Computed values

Compound & Space group & experiment & Method & Result \\
\hline
BrCl8Pa2 & C2/m, #12 & - & r2SCAN+rVV10 shifted to the HSE06 gap & index of refraction at 589 nm for light polarized 25° from the c-axis 1.50; RI at 589 nm (vibration direction 17° from a) 1.86; index of refraction for b-polarized light (589 nm) 1.97 \\
Ag3Sc2Se6Y & C2/m, #12 & - & r2SCAN shifted to the HSE06 gap & index of refraction at 589 nm for light polarized perpendicular to the ab-plane 3.01; index of refraction for b-polarized light (589 nm) 3.20; n (E ∥ a, λ = 589 nm) 3.21 \\
LaLi3Se3 & R-3, #148 & - & r2SCAN shifted to the HSE06 gap & n_⊥c (λ = 589 nm) 2.33; refractive index n in the crystallographic c direction at λ = 589 nm 2.37 \\
K2Au2USe4 & C2/m & - & r2SCAN+rVV10 shifted to the HSE06 gap & refractive index at 589 nm for light polarized nearly perpendicular to the ab plane 2.72; index of refraction for b-polarized light (589 nm) 3.07; RI at 589 nm (vibration direction 6° from a) 3.29 \\
Al2PbS4 & Cccm, #66 & - & r2SCAN shifted to the HSE06 gap & n (E ∥ a, λ = 589 nm) 2.48; index of refraction for b-polarized light (589 nm) 2.61; refractive index n in the crystallographic c direction at λ = 589 nm 2.59 \\
CsLiTe3Th & Cmcm, #63 & - & r2SCAN+rVV10 shifted to the HSE06 gap & n (E ∥ a, λ = 589 nm) 2.98; index of refraction for b-polarized light (589 nm) 2.60; refractive index n in the crystallographic c direction at λ = 589 nm 2.87 \\
CdHfK2Se4 & P2/m, #10 & - & r2SCAN+rVV10 shifted to the HSE06 gap & index of refraction at 589 nm for light polarized perpendicular to the ab-plane 2.53; index of refraction for b-polarized light (589 nm) 2.91; n (E ∥ a, λ = 589 nm) 3.01 \\
AgI2Tl & I4/mcm, #140 & - & r2SCAN shifted to the HSE06 gap with spin–orbit coupling & n_⊥c (λ = 589 nm) 2.82; refractive index n in the crystallographic c direction at λ = 589 nm 2.87 \\
C2H5ClCuO4 & P21/c, #14 & - & r2SCAN+rVV10 shifted to the HSE06 gap & index of refraction at 589 nm for light polarized 34° from the c-axis 1.58; index of refraction for b-polarized light (589 nm) 1.66; RI at 589 nm (vibration direction 14° from a) 1.76 \\
BaBr8TcTl2 & P2/m, #10 & - & r2SCAN+rVV10 shifted to the HSE06 gap & principal refractive index at 589 nm (axis close to the bc-plane normal) 2.34; index of refraction for b-polarized light (589 nm) 2.61; index of refraction at 589 nm for light polarized 5° from the c-axis 3.14 \\
AcMgO6Os & P312, #149 & - & r2SCAN shifted to the HSE06 gap & n_⊥c (λ = 589 nm) 1.06; refractive index n in the crystallographic c direction at λ = 589 nm 2.63 \\
USe2Br2 & C2/m & - & r2SCAN+rVV10 shifted to the HSE06 gap & index of refraction at 589 nm for light polarized 44° from the c-axis 2.30; index of refraction for b-polarized light (589 nm) 2.48; RI at 589 nm (vibration direction 22° from a) 2.50 \\
YbCrF6 & R-3 & - & r2SCAN+U shifted to the HSE06 gap & n_⊥c (λ = 589 nm) 1.47; refractive index n in the crystallographic c direction at λ = 589 nm 1.49 \\
GaNa3Se3 & P21/c, #14 & - & r2SCAN+rVV10 shifted to the HSE06 gap & index of refraction for b-polarized light (589 nm) 2.23; RI at 589 nm (vibration direction 56° from a) 2.26; index of refraction at 589 nm for light polarized 27° from the c-axis 2.28 \\
DyNdS3 & Pnma, #62 & - & r2SCAN shifted to the HSE06 gap & n (E ∥ a, λ = 589 nm) 2.82; index of refraction for b-polarized light (589 nm) 2.86; refractive index n in the crystallographic c direction at λ = 589 nm 2.86 \\
Hg2O8Pt3 & R-3m, #166 & - & r2SCAN shifted to the HSE06 gap & n_⊥c (λ = 589 nm) 2.71; refractive index n in the crystallographic c direction at λ = 589 nm 2.68 \\
CuO6P2 & C2/c, #15 & - & r2SCAN shifted to the HSE06 gap & refractive index at 589 nm normal to the bc plane 1.57; index of refraction for b-polarized light (589 nm) 1.64; refractive index n in the crystallographic c direction at λ = 589 nm 1.67 \\
F6InLiTl & P312, #149 & - & r2SCAN shifted to the HSE06 gap & n_⊥c (λ = 589 nm) 1.14; refractive index n in the crystallographic c direction at λ = 589 nm 1.12 \\
CrCuHfSe4 & Imma, #74 & - & r2SCAN shifted to the HSE06 gap & n (E ∥ a, λ = 589 nm) 3.74; index of refraction for b-polarized light (589 nm) 3.46; refractive index n in the crystallographic c direction at λ = 589 nm 3.87 \\
CsAgPdCl6 & P312 & - & r2SCAN+rVV10 shifted to the HSE06 gap & n_⊥c (λ = 589 nm) 0.79; refractive index n in the crystallographic c direction at λ = 589 nm 1.85 \\
BrClGdH & P-3m1, #164 & - & r2SCAN+rVV10 shifted to the HSE06 gap & n_⊥c (λ = 589 nm) 2.05; refractive index n in the crystallographic c direction at λ = 589 nm 1.96 \\
orthorhombic-I HfO2 & Pbca & HfO2 (phase not stated): refractive index 1.95 (infrared), refractive index 2.08 (at 480 nm) & r2SCAN shifted to the HSE06 gap & n (E ∥ a, λ = 589 nm) 2.11; index of refraction for b-polarized light (589 nm) 2.16; refractive index n in the crystallographic c direction at λ = 589 nm 2.13 \\
CrCs2F6I & I4/mmm, #139 & - & r2SCAN+U shifted to the HSE06 gap & n_⊥c (λ = 589 nm) 1.57; refractive index n in the crystallographic c direction at λ = 589 nm 1.66 \\
BaYF5 & P4/mmm & - & r2SCAN shifted to the HSE06 gap & n_⊥c (λ = 589 nm) 1.59; refractive index n in the crystallographic c direction at λ = 589 nm 1.57 \\
Ag3F6Pd & Fmmm, #69 & - & r2SCAN shifted to the HSE06 gap & n (E ∥ a, λ = 589 nm) 1.98; index of refraction for b-polarized light (589 nm) 3.72; refractive index n in the crystallographic c direction at λ = 589 nm 1.89 \\
AuBaNSr & Cmcm, #63 & - & r2SCAN shifted to the HSE06 gap with spin–orbit coupling & n (E ∥ a, λ = 589 nm) 2.06; index of refraction for b-polarized light (589 nm) 3.30; refractive index n in the crystallographic c direction at λ = 589 nm 2.69 \\
Cs3O6Sr2U & C2/m, #12 & - & r2SCAN+U shifted to the HSE06 gap & index of refraction at 589 nm for light polarized perpendicular to the ab-plane 1.91; n (E ∥ a, λ = 589 nm) 1.92; index of refraction for b-polarized light (589 nm) 1.93 \\
SnP2O6 & Pbca & - & r2SCAN+rVV10 shifted to the HSE06 gap & n (E ∥ a, λ = 589 nm) 1.74; index of refraction for b-polarized light (589 nm) 1.75; refractive index n in the crystallographic c direction at λ = 589 nm 1.71 \\
AgAuBaSiTe4 & C2, #5 & - & r2SCAN shifted to the HSE06 gap with spin–orbit coupling & index of refraction for b-polarized light (589 nm) 3.36; RI at 589 nm (vibration direction 60° from a) 3.65; index of refraction at 589 nm for light polarized 18° from the c-axis 3.82 \\
CmH2Cl & P-3m1 & - & r2SCAN+rVV10 shifted to the HSE06 gap & n_⊥c (λ = 589 nm) 2.35; refractive index n in the crystallographic c direction at λ = 589 nm 2.17 \\
AlAsCa2Ge & P21/m, #11 & - & r2SCAN shifted to the HSE06 gap & index of refraction for b-polarized light (589 nm) 3.78; RI at 589 nm (vibration direction 41° from a) 4.13; index of refraction at 589 nm for light polarized 44° from the c-axis 4.40 \\
Cs2CeAs2O6 & C2/m & - & r2SCAN+rVV10 shifted to the HSE06 gap & index of refraction at 589 nm for light polarized 48° from the c-axis 1.95; index of refraction for b-polarized light (589 nm) 2.19; RI at 589 nm (vibration direction 10° from a) 2.20 \\